DFT results

Formula	Space group	Functional	Nearest neighbours (Zn–Zn) [Å]	Nearest neighbours (Ga–Ga) [Å]	Nearest neighbours (Zn–Ga) [Å]	Nearest neighbours (Ag–Zn) [Å]
AgZn4Ga5	C2/m	r²SCAN	2.64	2.66	2.66	2.67